{"formula": "Ge3As2Te6", "sg": "R-3m", "xc": "the study of doping limits (r2SCAN+rVV10, against HSE06's band edges)", "upper limit of the Fermi level under n-type doping, measured down from the CBM [eV]": 0.66, "p-type Fermi-level pinning energy above the valence-band maximum [eV]": -0.11}
{"formula": "Pt2Nd2O7", "sg": "Fd-3m", "xc": "the study of doping limits (r2SCAN, against HSE06's band edges)", "upper limit of the Fermi level under n-type doping, measured down from the CBM [eV]": -0.10, "p-type Fermi-level pinning energy above the valence-band maximum [eV]": -0.71}